DFT results

PBEsol predicts that LuY₂Fe₃Co₆ [R3̄m] (remark: doubtful: the cell and its end members may not have kept one structure) has a formation energy referenced to the R3̄m phases of LuY₂Fe₉ and LuY₂Co₉ of -30.71 meV atom⁻¹.